Calculated properties

| Formula | Space group | Method | Remark | Energy of formation [eV/atom] |
|---|---|---|---|---|
| rhombohedral SnAu2GeBr6 | R-3 | r²SCAN | doubtful: the cell's symmetry or starting geometry may have kept it from a lower structure | -0.5 |
| rhombohedral Zn3Hg4Se2Te5 | R3m | optB88-vdW | doubtful: it includes the strain energy of another functional's geometry | -0.2 |
| rhombohedral GaRh2Ba2 | R-3m | SevenNet-0 (machine-learned potential) | - | -0.6 |
| tetragonal Pb3GeO4 | I4mm | MACE-MPA-0 (machine-learned potential) | - | -1.3 |
| Al2ZnGeO6 | R3 | optB86b-vdW | - | -2.5 |
| Ba2AuN | R-3m | WC | - | -0.7 |
| rhombohedral AlOsCl6 | R-3m | r2SCAN+rVV10 | not the ground state | -1.1 |
| Heusler CuNi2Sb | - | BEEF-vdW | - | -0.1 |
| tetragonal NiTiSi2 | P4/nmm | HSE06 | doubtful: it includes the strain energy of another functional's geometry | -0.6 |
| rhombohedral NbLu2LiO6 | R3 | HSE06 | - | -3.2 |
| Ag2ZnSnS4 | I-4 | HSE06 | - | -0.5 |
| rhombohedral Ir3CoSb4TeSe3 | R3 | r²SCAN | - | -0.4 |
| tetragonal CuPdHfSi2 | I-4m2 | PBEsol | - | -0.7 |
| tetragonal InGa4As5 | I-4m2 | HSE06 | - | -0.4 |
| tetragonal Zr2CuSb3 | P-4m2 | PET-OMat-S (machine-learned potential) | - | -0.5 |
| orthorhombic Cd3MgSeS3 | Amm2 | PBEsol | - | -0.8 |